Computed values

At the ωB97X-D3(BJ) level, the transition state of the gas-phase protolysis Sn(CH3)4 + CH3C(O)OH → Sn(CH3C(O)O)(CH3)3 + CH4 (singlet path) shows a breaking Sn–C bond length of 2.39 Å, a Sn-C Mayer bond order (breaking bond) of 0.57, a breaking H–O bond length of 1.32 Å, a H-O Mayer bond order (breaking bond) of 0.38, a forming Sn–O bond length of 2.43 Å and a BO_Mayer(Sn–O) of the forming bond of 0.34.
At the ωB97X-D3(BJ) level, the gas-phase protonolysis TS for Sn(CH3)(NH2)3 + NH3 → Sn(NH2)4 + CH4 (on the S = 0 spin surface) shows a breaking Sn–C bond length of 2.58 Å, a Sn-C Mayer bond order (breaking bond) of 0.51, a breaking H–N bond length of 1.23 Å, a H-N Mayer bond order (breaking bond) of 0.49, a forming Sn–N bond length of 2.15 Å and a BO_Mayer(Sn–N) of the forming bond of 0.56.
At the ωB97X-D3(BJ) level, the reactant complex of the gas-phase protolysis Sn(CH3O)3(CH3) + CH3OH → Sn(CH3O)4 + CH4 (singlet) shows a r_Sn–C (bond cleaved in the reaction) of 2.10 Å, a Mayer bond order of the Sn–C bond broken in the reaction of 1.12, a r_H–O (bond cleaved in the reaction) of 0.97 Å, a Mayer bond order of the H–O bond broken in the reaction of 0.92, a Sn–O separation for the bond created by the reaction of 2.47 Å and a Sn-O Mayer bond order (bond formed by the reaction) of 0.29.